Simulation summary

- a-InGaZnO₄ obtained at a quenching rate of 270 K ps⁻¹, Zn atom (with a share of the trapped electrons; neighbours O at 1.98, 2.17 and 2.20 Å; nearest metal In at 2.58 Å; 1.57 Å from the defect) at an O vacancy holding one H (charge -1; as H on metal; the missing O was bonded to 1 In, 1 Ga and 1 Zn; nearest metals Zn at 1.6 Å, In at 2.0 Å, Ga at 2.5 Å, Zn at 3.1 Å and Zn at 3.5 Å): HSE06 on r2SCAN geometries (remark: such values missed their lab check; a learned potential made the glass; it may ionize in a larger cell; metals trap two of the electrons, and in HSE06 such forms are almost never as stable as charge +1; includes a lasting rearrangement of the glass) ⁶⁷Zn NQCC (C_Q) -26.9 MHz, η (EFG) 0.50